tetragonal Os5ZnSi4 [P4/mmm, No. 123], (001) face; DFT-r2SCAN; non-dissociative N2 adsorption energy with the r2SCAN functional: -1.23 eV
C15 CaPd2 [Fd-3m], (111) surface; DFT-r2SCAN; non-dissociative N2 adsorption energy with the r2SCAN functional: -0.82 eV
tetragonal Ru5ZnSn4 [P4/mmm, No. 123], (110) face; DFT-r2SCAN; non-dissociative N2 adsorption energy with the r2SCAN functional: -0.95 eV
Co2TaGa [Fm-3m], (110) surface; DFT-r2SCAN; non-dissociative N2 adsorption energy with the r2SCAN functional: -1.59 eV
rhombohedral Ca2Rh3Zn [R-3m, No. 166], (10-11) face; DFT-r2SCAN; non-dissociative N2 adsorption energy with the r2SCAN functional: -1.50 eV
monoclinic Ti4Ge3Si [P21/m, No. 11], (014) face; DFT-r2SCAN; non-dissociative N2 adsorption energy with the r2SCAN functional: -0.58 eV
hexagonal CoRu7 [P-6m2, No. 187], (0001) face; DFT-r2SCAN; non-dissociative N2 adsorption energy with the r2SCAN functional: -0.72 eV
orthorhombic Nb5Ru [Cmmm, No. 65], (131) face; DFT-r2SCAN; non-dissociative N2 adsorption energy with the r2SCAN functional: -2.88 eV
monoclinic Ba7Au4P [Cm, No. 8], (001) face; DFT-r2SCAN; non-dissociative N2 adsorption energy with the r2SCAN functional: -0.62 eV
hexagonal U2PtAl3 [P63/mmc, No. 194], (10-10) face; DFT-r2SCAN; non-dissociative N2 adsorption energy with the r2SCAN functional: -2.19 eV
tetragonal La3SnO2 [I4/mmm, No. 139], (001) face; DFT-r2SCAN; non-dissociative N2 adsorption energy with the r2SCAN functional: -1.37 eV
monoclinic Gd2HfB4 [C2/m, No. 12], (001) face; DFT-r2SCAN; non-dissociative N2 adsorption energy with the r2SCAN functional: -1.59 eV
orthorhombic TbSnGe [Cmcm, No. 63], (010) face; DFT-r2SCAN; non-dissociative N2 adsorption energy with the r2SCAN functional: -0.53 eV
orthorhombic MoFe2B4 [Immm, No. 71], (112) face; DFT-r2SCAN; non-dissociative N2 adsorption energy with the r2SCAN functional: -0.55 eV
tetragonal La6Sn3O2 [I4/mmm, No. 139], (001) face; DFT-r2SCAN; non-dissociative N2 adsorption energy with the r2SCAN functional: -0.25 eV
tetragonal Sr4AuZn3 [P4/mmm, No. 123], (104) face; DFT-r2SCAN; non-dissociative N2 adsorption energy with the r2SCAN functional: -0.97 eV
orthorhombic Ba2Bi3 [Immm, No. 71], (011) face; DFT-r2SCAN; non-dissociative N2 adsorption energy with the r2SCAN functional: -0.19 eV
Sc3GaC [Pm-3m], (100) surface; DFT-r2SCAN; non-dissociative N2 adsorption energy with the r2SCAN functional: -2.18 eV
Fe5Al3B2 [P4/mbm], (110) surface; DFT-r2SCAN; non-dissociative N2 adsorption energy with the r2SCAN functional: -0.79 eV
orthorhombic Sr7Sn3O2 [Cmmm, No. 65], (010) face; DFT-r2SCAN; non-dissociative N2 adsorption energy with the r2SCAN functional: -0.20 eV
tetragonal CaIr2GaGe [I4mm, No. 107], (001) face; DFT-r2SCAN; non-dissociative N2 adsorption energy with the r2SCAN functional: -0.25 eV
orthorhombic Pr2Ni2Sn [Immm, No. 71], (001) face; DFT-r2SCAN; non-dissociative N2 adsorption energy with the r2SCAN functional: -0.59 eV
CuZr4Te8 [F-43m], (100) surface; DFT-r2SCAN; non-dissociative N2 adsorption energy with the r2SCAN functional: -0.32 eV
MAX-phase niobium gallium carbide, (0001) face; DFT-r2SCAN; non-dissociative N2 adsorption energy with the r2SCAN functional: -2.17 eV
tetragonal Y4Sb2O [I4/mmm, No. 139], (112) face; DFT-r2SCAN; non-dissociative N2 adsorption energy with the r2SCAN functional: -2.33 eV
rhombohedral NaZr4Te8 [R-3m, No. 166], (0001) face; DFT-r2SCAN; non-dissociative N2 adsorption energy with the r2SCAN functional: -0.18 eV
orthorhombic MnFeB3 [Cmcm, No. 63], (131) face; DFT-r2SCAN; non-dissociative N2 adsorption energy with the r2SCAN functional: -0.34 eV
inverse perovskite Tm3InN, (100) face; DFT-r2SCAN; non-dissociative N2 adsorption energy with the r2SCAN functional: -4.30 eV
SrMg11Pt [C2/m], (110) surface; DFT-r2SCAN; non-dissociative N2 adsorption energy with the r2SCAN functional: -0.77 eV
tetragonal CaNi4Ga2 [P42/mnm, No. 136], (310) face; DFT-r2SCAN; non-dissociative N2 adsorption energy with the r2SCAN functional: -1.27 eV
orthorhombic Fe6GaAl5 [Cmmm, No. 65], (132) face; DFT-r2SCAN; non-dissociative N2 adsorption energy with the r2SCAN functional: -0.28 eV
tetragonal MgTi4N5 [I4/m, No. 87], (001) face; DFT-r2SCAN; non-dissociative N2 adsorption energy with the r2SCAN functional: -0.23 eV